DFT results

DFT-PBEsol gives a (11-20)-oriented surface of lonsdaleite Ge (6.1 Å thick hydrogen-passivated film) (remark: doubtful: it includes the strain energy of another functional's geometry) a surface energy relative to the bulk and H2 molecules of 0.313 J/m².
DFT-PBEsol predicts that a (110)-oriented surface of 3C-SiC (9.3 Å thick hydrogen-passivated film) has a surface energy relative to the bulk and H2 molecules of -0.043 J/m².